HSE06 gives near-interface O interstitial in the m-HfO2(001)/a-SiO2 stack (5.1 Å into the monoclinic HfO2 from interface 2, bonded to 3 Hf + 1 O at charge +2, bonded to 3 Hf at charge -2) (remark: one site in one model; the defect moves or rebonds away from this site) a net spin moment (charge state -2) of 0.00 μB, a length of the O atom's shortest bond, to Hf (charge state -2) of 2.035 Å and an intrinsic atomic orbital (IAO) charge of the O atom (charge state -2) of -0.74 e.

HSE06 predicts that V_Ga near the Si3N4/Al0.25Ga0.75N interface on the polar faces of Al0.25Ga0.75N (0.7 Å into the Al0.25Ga0.75N from interface 1, the metal face, (0001), of Al0.25Ga0.75N against Si3N4, at a site bonded to 4 N) (remark: one site in one model) has a net spin moment (charge state -1) of 2 μB, a shortest distance across the vacancy, N-N (charge state -1) of 3.17 Å and a largest Hirshfeld spin of one atom, on N (charge state -1) of 0.79 μB.

HSE06 gives Zn_Hf defect near the interface between amorphous HfO2 and the amorphous InGaZnO4 beneath it (5.5 Å into the amorphous HfO2 from interface 2, at a site bonded to 7 O) (remark: one site in one model) a net spin moment (charge state -2) of 0.00 μB, a length of the Zn atom's shortest bond, to O (charge state -2) of 1.937 Å and an intrinsic atomic orbital (IAO) charge of the Zn atom (charge state -2) of 1.54 e.

HSE06 predicts that oxygen interstitial close to the amorphous HfO2/amorphous InGa3Zn2O8 interface (1.0 Å into the amorphous InGa3Zn2O8 from interface 2, bonded to 1 Hf + 1 In + 2 O at charge +2, bonded to 2 Hf + 1 In at charge -2) (remark: one site in one model; the defect moves or rebonds away from this site) has a net spin moment (charge state -1) of 1 μB, a length of the O atom's shortest bond, to Hf (charge state -1) of 2.043 Å, an intrinsic atomic orbital (IAO) charge of the O atom (charge state -1) of -0.91 e and a largest Hirshfeld spin of one atom, on O (charge state -1) of 0.56 μB.

rev-vdW-DF2 on r2SCAN+rVV10 geometries gives free-standing graphene with a four-atom hole (one C and its three neighbours) (in a periodic sheet of 68 atoms) (remark: the spin state depends on the k-mesh) a net spin moment of 0.01 μB.

HSE06 gives a V_N–F complex near the Al2SiO5/GaN(0001) interface (1.5 Å into the GaN from interface 1, the Ga face, (0001), of GaN against Al2SiO5) (remark: one site in one model; its depth differs with its charge) a net spin moment (charge state 0) of 0.00 μB, a length of the F atom's shortest bond, to Ga (charge state 0) of 1.898 Å and an intrinsic atomic orbital (IAO) charge of the F atom (charge state 0) of -0.45 e.

HSE06 gives a near-interface Si vacancy, SiO2 on relaxed (001) Si0.75Ge0.25 (1.2 Å into the Si0.75Ge0.25 from interface 1, at a site bonded to 1 Ge + 1 O + 2 Si) (remark: one site in one model; its rebonding leaves an atom further out short of a bond) a net spin moment (charge state 0) of 0.00 μB and a shortest distance across the vacancy, Si-Ge (charge state 0) of 2.60 Å.

HSE06 predicts that V_Ga near the SiO2/GaN interface on the polar faces of GaN (1.2 Å into the GaN from interface 2, the N face, (000-1), of GaN against SiO2, at a site bonded to 4 N) (remark: one site in one model; the defect moves or rebonds away from this site) has a net spin moment (charge state -2) of 1 μB, a shortest distance across the vacancy, N-N (charge state -2) of 2.82 Å and a largest Hirshfeld spin of one atom, on N (charge state -2) of 0.68 μB.

HSE06 predicts that N interstitial near the SiO2/Si3N4 interface (3.1 Å into the amorphous Si3N4 from interface 1, bonded to 1 N + 2 Si at charge +1, bonded to 3 Si at charge -3) (remark: one site in one model) has a net spin moment (charge state -1) of 0.00 μB, a length of the N atom's shortest bond, to Si (charge state -1) of 1.702 Å and an intrinsic atomic orbital (IAO) charge of the N atom (charge state -1) of -1.08 e.

r2SCAN+rVV10 gives one Br atom on a free-standing trigonal-prismatic (1H) WSe2 monolayer with one missing Se in each face at the closest possible spacing (at the transition state for passing through) (remark: bonds of the sheet break open; new bonds form within the sheet; an electronic state is unsure) a net spin moment of 1 μB.

HSE06 predicts that V_Ga near the SiO2/Al0.25Ga0.75N interface on the polar faces of Al0.25Ga0.75N (1.2 Å into the Al0.25Ga0.75N from interface 2, the N face, (000-1), of Al0.25Ga0.75N against SiO2, at a site bonded to 4 N) (remark: one site in one model; the defect moves or rebonds away from this site) has a net spin moment (charge state -1) of 2 μB, a shortest distance across the vacancy, N-N (charge state -1) of 2.82 Å and a largest Hirshfeld spin of one atom, on N (charge state -1) of 0.67 μB.

HSE06 gives S added to a Ga dangling bond backed by two As and one O, near the interface between Al2O3 and the cation-terminated (001) face of In0.5Ga0.5As (0.4 Å into the In0.5Ga0.5As from interface 1, the upper cation-terminated (001) face of In0.5Ga0.5As against Al2O3) (remark: one site in one model; the passivant also bonds to other atoms) a net spin moment (charge state +1) of 0.00 μB, a length of the S atom's shortest bond, to Ga (charge state +1) of 2.233 Å and an intrinsic atomic orbital (IAO) charge of the S atom (charge state +1) of -0.28 e.

HSE06 gives a Si dangling bond (backed by two Si and one O) with B in place of the Si near the interface of HfSiO4 on Si(001) (0.7 Å into the Si from interface 1, the upper (001) face of Si against HfSiO4) (remark: one site in one model) a net spin moment (charge state +1) of 1 μB, a length of the B atom's shortest bond, to O (charge state +1) of 1.345 Å, an intrinsic atomic orbital (IAO) charge of the B atom (charge state +1) of 0.32 e and a largest Hirshfeld spin of one atom, on Si (charge state +1) of 0.52 μB.

HSE06 predicts that an O vacancy with added OH near the interface of nitrided SiO2 on the polar faces of 4H-SiC (0.9 Å into the amorphous SiO2 from interface 1, the Si face, (0001), of 4H-SiC against nitrided SiO2) (remark: one site in one model) has a net spin moment (charge state 0) of 1 μB and a largest Hirshfeld spin of one atom, on Si (charge state 0) of 0.17 μB.

HSE06 gives V_N near the Si3N4/GaN(1-100) interface (2.5 Å into the amorphous Si3N4 from interface 2, at a site bonded to 3 Si) (remark: one site in one model) a net spin moment (charge state +2) of 1 μB, a shortest distance across the vacancy, Si-Si (charge state +2) of 2.73 Å and a largest Hirshfeld spin of one atom, on Si (charge state +2) of 0.21 μB.

HSE06 gives interstitial hydrogen close to the interface between HfO2 and GaAs(110) (1.7 Å into the amorphous HfO2 from interface 2, the lower (110) face of GaAs against HfO2, bonded to 1 O at charge +1, bonded to 1 Ga + 1 Hf at charge -1) (remark: one site in one model; the H stays a proton, with its electrons on the stack's own atoms) a net spin moment (charge state 0) of 1 μB, a length of the H atom's shortest bond, to O (charge state 0) of 0.994 Å, an intrinsic atomic orbital (IAO) charge of the H atom (charge state 0) of 0.38 e and a largest Hirshfeld spin of one atom, on Ga (charge state 0) of 0.34 μB.

HSE06 gives a Ge vacancy near the HfO2/Ge(001) interface (1.8 Å into the Ge from interface 1, the upper (001) face of Ge against HfO2, at a site bonded to 4 Ge) (remark: one site in one model) a net spin moment (charge state -4) of 0.00 μB and a shortest distance across the vacancy, Ge-Ge (charge state -4) of 2.77 Å.

HSE06+D3(BJ) gives the sulfur-vacancy–chlorine complex near the interface of amorphous-Al2O3-capped monolayer MoS2 (1.5 Å into the monolayer MoS2 from interface 1) (remark: one site in one model) a net spin moment (charge state 0) of 1 μB, a length of the Cl atom's shortest bond, to Mo (charge state 0) of 2.470 Å, an intrinsic atomic orbital (IAO) charge of the Cl atom (charge state 0) of -0.18 e and a largest Hirshfeld spin of one atom, on Mo (charge state 0) of 0.71 μB.

HSE06 predicts that a V_O + NH complex near the a-La2O3/a-SiO2 interface (0.5 Å into the amorphous La2O3 from interface 1) (remark: one site in one model; the passivant doesn't stay bonded at the defect; its depth differs with its charge) has a net spin moment (charge state +5) of 1 μB and a largest Hirshfeld spin of one atom, on N (charge state +5) of 0.53 μB.

RPBE-D3(0) on r2SCAN+rVV10 geometries gives one B atom on free-standing pristine monolayer 1H-WS2 (at the transition state for passing through) (remark: bonds of the sheet break open) a net spin moment of 1 μB.

HSE06 predicts that a V_N–H complex near the Al2O3/Al0.25Ga0.75N(0001) interface (1.5 Å into the Al0.25Ga0.75N from interface 1, the Ga face, (0001), of Al0.25Ga0.75N against Al2O3) (remark: one site in one model; the passivant doesn't stay bonded at the defect; its depth differs with its charge) has a net spin moment (charge state +3) of 1 μB, a length of the H atom's shortest bond, to O (charge state +3) of 1.014 Å, an intrinsic atomic orbital (IAO) charge of the H atom (charge state +3) of 0.38 e and a largest Hirshfeld spin of one atom, on Ga (charge state +3) of 0.42 μB.

HSE06 predicts that an O vacancy near the interface of monoclinic ZrO2(001) on amorphous SiO2 (3.5 Å into the monoclinic ZrO2 from interface 2, at a site bonded to 3 Zr) (remark: one site in one model) has a net spin moment (charge state +1) of 1 μB, a shortest distance across the vacancy, Zr-Zr (charge state +1) of 3.25 Å and a largest Hirshfeld spin of one atom, on Zr (charge state +1) of 0.31 μB.

HSE06+D3(BJ) gives an O vacancy with 2 N in place of 2 O beside it near the interface of amorphous HfO2 on monolayer WS2 (1.1 Å into the amorphous HfO2 from interface 1) (remark: one site in one model; involves a charge at which two N have bonded as N2 or its anion) a net spin moment (charge state +2) of 0.00 μB.

HSE06 predicts that substitutional N on an O site with added H near the amorphous SiO2/amorphous InGaZnO4 interface (1.3 Å into the amorphous SiO2 from interface 1) (remark: one site in one model; the passivant doesn't stay bonded at the defect) has a net spin moment (charge state +1) of 1 μB and a largest Hirshfeld spin of one atom, on N (charge state +1) of 0.74 μB.